- NbInK2O5 (Ima2, No. 46): DFT (r2SCAN) formation energy -2.2 eV per atom
- Rb8H3S (R-3m, No. 166): r²SCAN+rVV10 density 2.12 g/cm³, energy above competing phases 71 meV/atom, cohesive energy 1.77 eV/atom, states at Fermi level 0.30 per eV per atom